{"compound": "trigonal MgInP", "space_group": "P3m1, trigonal", "method": "PBEsol+D3", "remark": "doubtful: it includes the strain energy of another functional's geometry", "energy of formation [eV/atom]": -0.29}
{"compound": "cubic caesium aluminium hydride", "space_group": "F-43m, cubic", "method": "SCAN+rVV10", "mean electron mass [m_e]": 0.86}
{"compound": "monoclinic K4H2ClBr", "space_group": "P2/m, monoclinic", "system": "under an applied pressure of 4 GPa", "method": "GW (G0W0 from r²SCAN)", "calculated smallest direct gap [eV]": 7.087}
{"compound": "Sb2S2Te", "space_group": "R3m", "method": "rev-vdW-DF2", "lowest optical phonon at the zone centre (negative if imaginary) [cm⁻¹]": 44.92}
{"compound": "monoclinic TaP4", "space_group": "C2/c, monoclinic", "method": "HSE06", "calculated band gap [eV]": 0.00}
{"compound": "orthorhombic boron trisulfide", "space_group": "Cmc21, orthorhombic", "method": "r²SCAN+D3(BJ)", "static permittivity": 8.0}
{"compound": "half-Heusler ScRhTe", "method": "MACE-MPA-0 (machine-learned potential)", "volume [Å³/atom]": 20.8}
{"compound": "orthorhombic SrCd2O3", "space_group": "Immm, orthorhombic", "system": "using the SrZn2O3 cell parameters", "method": "WC", "remark": "doubtful: the gap is so narrow that the bands may be crossed or inverted", "calculated band gap [eV]": 0.04}